r²SCAN gives a V_{Ti} center in C54-titanium disilicide (remark: not checked against measurements) a relaxation volume of -3.3 Å^3, a formation energy sensitivity to equibiaxial tensile strain in the (001) plane, ∂E_form/∂ε of 68 meV/% and a slope of defect formation energy vs. axial tensile strain, uniaxial stress in the [100] direction of 51 meV/%.
r²SCAN predicts that Ti at the coincidence interface of Ru(0001) with Ti-terminated TiN(111) (substituting on the most open Ru site, one solute atom per 1.01 nm², matched at 16:13 surface cells, rotated by 13.9°, TiN strained by 0.3% and 0.3%) (remark: not checked against measurements; an idealized interface, with no sites tried inside the TiN) has an energy of the segregated solute minus that of the solute on a substitutional site in bulk Ru of 0.28 eV.
transition-state theory on rev-vdW-DF2//r2SCAN+rVV10 (no better than guessing on published processes) predicts that the initial uptake of tricarbonyl(trimethylenemethane)ruthenium after the inhibitor acetic acid (100 Pa; a layer with a one-molecule gap in each cell wherever it stays) on Si(100)-(2×1), with one H on each dimer atom versus amorphous SiO2 with 4.1 OH per nm² (precursor at 10 Pa) (remark: this method missed its lab check on sticking probabilities; first steps on ideal surfaces, not a film's selectivity; one patch of a glass that a learned potential made; the limits are for a further step that takes 1 s or no time; the reference surface relaxed to a lower form; the slab has a lower form; this approach missed its lab check on selectivity; uptake on H-terminated Si is rough) has a lower limit of the log10 uptake rate ratio (H-terminated Si/SiO2) at 150 °C of -2.8 and an upper bound of log₁₀ of the uptake rate on hydrogen-terminated silicon relative to SiO2 at 150 °C of -1.3.
r²SCAN gives F_{i}–Si_{Zr} in monoclinic zirconium dioxide [P21/c, #14] (charge -1, atom: O with 1 Si at 1.60 Å and 2 Zr at 2.14 to 2.23 Å, 1.6 Å from the defect) a ground-state q_Bader(O) of -1.52 e and a Bader charge difference Δq of O (defective minus pristine crystal) of -0.22 e.
B2GP-PLYP-D3(BJ)//ωB97X-D3(BJ) predicts that the gas-phase dissociative electron attachment e⁻ + HNEt2 → CH3CH2NHCH2⁻ + CH3 (parent molecule: diethylamine) (remark: not checked against measurements) has a reaction threshold energy from thermochemistry at 0 K of 3.80 eV.
r2SCAN+rVV10 gives the etch step (*O)2SiF2 + H2O(g) + H2O(g) → (*O)SiF2(OH) + *OH + H2O(g) (H2O breaking the Si-O back bond, with a second H2O as the proton's relay) on α-quartz SiO2(0001) with a silanol number of 9.7 OH/nm² (all geminal) (1.44 nm² cell) a length of the new silicon–oxygen bond in the reaction product of 1.62 Å and a length of the new oxygen–hydrogen bond in the reaction product of 0.97 Å.
r²SCAN gives an O atom (bonded to 1 In and 2 Zn at 1.87 to 2.03 Å) in amorphous In-Ga-Zn oxide (In:Ga:Zn = 4:2:3) (defect-free, quenched sample 3) (remark: such values missed their lab check; a learned potential made the glass; the sign means little, as η is near 1) a ¹⁷O quadrupolar coupling constant C_Q of 5.43 MHz and an electric field gradient asymmetry parameter of 0.90.
DD-RSH-CAM predicts that interstitial Au in cubic Y2O3 [Ia-3] (remark: this charge state isn't settled) has a d_min(Au–O), q = -2 of 2.38 Å and a d_min(Au–O), q = -3 of 2.48 Å.
HSE06 on r2SCAN geometries gives a Zn atom (bonded to 4 O at 1.87 to 2.04 Å) in amorphous InGaZnO4 cooled from the melt at 3 K/ps (defect-free, quenched sample 5) (remark: such values missed their lab check; a learned potential made the glass) a ⁶⁷Zn NQCC (C_Q) of -22.6 MHz.
PBEsol on r2SCAN geometries gives a Zn_{i} center in cubic hafnium mononitride [Fm-3m, #225] (remark: not checked against measurements; it pushes an atom of N off its site) a Zn defect formation energy (reference: elemental bulk Zn) of 8.44 eV.
B2GP-PLYP-D3(BJ)//ωB97X-D3(BJ) predicts that dissociative electron attachment to gas-phase MnO2Cl yielding MnOCl⁻ + O (remark: not checked against measurements; a ground state's spin is unsure; spin-contaminated) has a reaction threshold energy from thermochemistry at 0 K of 1.17 eV.
HSE06 (relaxed in HSE06) predicts that interstitial O in amorphous In-Ga oxide (In:Ga = 2:1) (at a site where it rests at charge 0 as a peroxide ion, with O bonded to Ga at 1.86 Å, In at 2.17 Å, and O bonded to In at 2.22 Å, In at 2.52 Å, Fermi level at the conduction band minimum, against ½O2) (remark: a learned potential made the glass; not checked against measurements, and a related check on crystals missed; one site in one model) has a charged-state formation energy (q = 0) of 0.91 eV.
LAK on r2SCAN geometries gives the monoclinic β polymorph of Ga2O3 (C2/m) with Ga-site Nb doping (site fraction 4.17%, dopant density 1.6×10²¹/cm³) (periodic array of neutral dopants, site beside 6 O, at the undoped r2SCAN lattice, site symmetry m, no spin-orbit coupling) (remark: not checked against measurements; dopant states pin the Fermi level, so the carrier count is an estimate) a mean energy of the second-lowest majority-spin Nb d level in the conduction band (above the valence band edge) of 4.85 eV, a bottom of the second-lowest majority-spin Nb d level in the conduction band (above the valence band edge) of 4.71 eV, a top of the second-lowest majority-spin Nb d level in the conduction band (above the valence band edge) of 4.87 eV, a filling of the second-lowest majority-spin Nb d level in the conduction band of 0.0 % and a share on Nb of the second-lowest majority-spin Nb d level in the conduction band of 77 %.
scalar-relativistic r2SCAN gives the ruthenium–tellurium neutral-atom pair in isolation (lowest electronic state found, positive if the Te end is positive) a dipole moment at R = 1.4 Å of 0.87 D, a dipole moment at R = 1.5 Å of 0.42 D, a dipole moment at R = 1.6 Å of 0.16 D, a dipole moment at R = 1.8 Å of -0.89 D, a dipole moment at R = 2 Å of -2.17 D and a dipole moment at R = 2.2 Å of -2.78 D.
LAK + Landauer transport predicts that substitutional Si on the Ni site at the Σ5(210)[001] symmetric tilt grain boundary of CsCl-type NiAl (2.73 solute atoms per nm²) (remark: the same calculation in r2SCAN missed its lab check on pure metals' clean boundaries; may not be converged) has a segregation-induced change in GB specific resistance of 0.216 fΩ m², an AR of 1.07 fΩ m², a 1 − T̄ (T̄ = mean electron transmission probability) of 51.9 % and a ballistic Landauer conductance per unit area of 0.4869 ×10¹⁵ S/m².
B2GP-PLYP-D3(BJ)//ωB97X-D3(BJ) predicts that the gas-phase ion-pair formation e⁻ + RuMeCl2 → RuCl2⁻ + CH3⁺ + e⁻ (remark: not checked against measurements) has a reaction threshold energy from thermochemistry at 0 K of 8.99 eV.
r2SCAN-D4//ωB97X-D3(BJ) predicts that the gas-phase dissociation InH2(OSiMe3) → InH(OSiMe3) + H (remark: not checked against measurements) has a ΔE_diss(0 K) of 2.78 eV.
transition-state theory on rev-vdW-DF2//r2SCAN+rVV10 predicts that the etch step *Ir + *F → IrF(g) (the Ir is an adatom, and takes F from the terrace) on Ir(111) + 1.0 F nm⁻² (terrace) (1.02 nm² cell) (remark: not checked against measurements; another form of the site takes a further ligand with no barrier; its electronic state is in doubt; the products lie above the transition state; the saddle may be that of another motion) has a log10 of the rate constant for crossing the barrier (in s⁻¹) at 25 °C of 7.7, a log10 of the rate constant for crossing the barrier (in s⁻¹) at 250 °C of 9.8 and a log10 of the rate constant for crossing the barrier (in s⁻¹) at 600 °C of 10.9.
r²SCAN predicts that P42/nmc-phase Hf0.5Zr0.5O2 whose cation sites are 6.25% Pb and whose O sites are 3.12% vacant, the vacancies compensating the dopant (stress-free, one quasi-random Hf15Zr15Pb2O62 cell) (remark: not checked against measurements; the tetragonal cell is distorted, and is tetragonal only on average) has a theoretical energy band gap (counting any defect levels) of 3.6 eV.
PBEsol on HSE06 geometries predicts that Sn on Hf's site next to interstitial H in monoclinic HfO2 [P21/c] (charge 0, spin 1/2, about C1 symmetry, nucleus: O with 3 Hf at 2.11 to 2.25 Å and 1 Sn at 2.18 Å, 2.18 Å from the atom with the most spin) (remark: this charge is never the stable one) has an isotropic hyperfine parameter a for ¹⁷O of -45.7 MHz, a ¹⁷O dipolar hyperfine coupling T (A∥ = a_iso + 2T) of -5.68 MHz, an eQV_zz/h at the ¹⁷O nucleus of -1.97 MHz and a spin-up minus spin-down electron count in the atom's Voronoi cell of 0.047 electrons.
rev-vdW-DF2 gives CH2CH(ads) → C2H2(ads) + H(ads) on the Mo(110) surface (remark: this method missed its lab check; the saddle is mainly another motion than the bond's breaking) an activation energy (Ea) relative to the adsorbed reactant state of 0.05 eV.
rev-vdW-DF2 predicts that CH3N(CH2)CHC(CH2)O(ads) → CH3NCHC(CH2)O(ads) + CH2(ads) on δ-Ni2Si(100) with Ni termination, axes b < a < c has a transition-state N–C bond length for the bond being broken of 1.98 Å, a magnitude of the TS imaginary frequency with the slab atoms held fixed of 414 cm-1, a net charge on the adsorbate at the saddle point (Bader partitioning) of -1.43 e and a zero-point energy correction to the forward activation energy of -0.09 eV.
r²SCAN gives a Zn atom (neighbours O at 1.93, 1.94 and 2.02 Å; H at 1.56 Å; nearest metal Zn at 2.75 Å; 1.56 Å from the defect) at an O vacancy holding one H (charge -1; as H on metal; the missing O was bonded to 3 In and 1 Zn; nearest metals In at 1.8 Å, In at 2.0 Å, Zn at 2.1 Å, In at 3.2 Å and In at 3.4 Å) in a-InZnO (In:Zn = 2:1) (remark: such values missed their lab check; a learned potential made the glass; it may ionize in a larger cell; metals trap two of the electrons, and in HSE06 such forms are almost never as stable as charge +1; includes a lasting rearrangement of the glass) a ⁶⁷Zn NQCC (C_Q) of 21.2 MHz and an electric field gradient asymmetry parameter of 0.50.
harmonic transition-state theory on r2SCAN+rVV10//rev-vdW-DF2 predicts that the reaction Mo(NH)(PF3)3* → MoN(PF3)3* + H* on Mo/N-terminated β-Mo2N(001) (remark: the same calculation in rev-vdW-DF2 missed its lab check on barriers; the program warned about an electronic state) has a 300 °C reverse rate constant per site at unit coverages, log10(k/s⁻¹) of 5.4.